DFT results

Compound & Symmetry & System & Theory & Result \\
\hline
β-Si3N4 & - & O_i, spin state with total moment 1 μB for defect charge +1 and 0 μB for defect charge 0, metastable form of the defect at charge 0 & r²SCAN & ΔQ (+1/0) 1.20 amu^½ Å; largest atomic displacement between the +1 and 0 charge states 0.14 Å \\
Si & - & Al_Si–V_Si, total magnetization (μB): 0 for q = +1, 1 for q = 0 & HISS & ΔQ (+1/0) 1.22 amu^½ Å; largest atomic displacement between the +1 and 0 charge states 0.10 Å \\
GaN & - & Ta_Ga, total magnetization (μB): 0 for q = +2, 1 for q = +1 & HISS & ΔQ (+2/+1) 1.74 amu^½ Å; largest atomic displacement between the +2 and +1 charge states 0.10 Å \\
4H-SiC & No. 186 & Si_C, k configuration on the C sublattice, M(q = +1) = 1 μ_B, M(q = 0) = 0 μ_B & HSE & ΔQ (+1/0) 0.71 amu^½ Å; largest atomic displacement between the +1 and 0 charge states 0.05 Å \\